According to r2SCAN, a substitutional Te impurity at the Se site in a sheet of AgScP2Se6 (1 in 18) has an E_vac − E_VBM of 5.83 eV. At the r2SCAN level, a SnPbS3(010) slab (space group Pnma, #62) (3.9 Å film) shows an E_vac − E_VBM of 6.45 eV. According to TASK, the (110) surface of In2GeS (space group I-42d) (8.5 Å film) has an E_vac − E_VBM of 4.96 eV. At the r2SCAN level, a BiIn2O5(110) slab (space group C2/c, #15) (10.0 Å film) (remark: doubtful: the cells may differ in a second way, such as a distortion that only some of them made, so their differences needn't come from the stated change) shows an E_vac − E_VBM of 6.85 eV.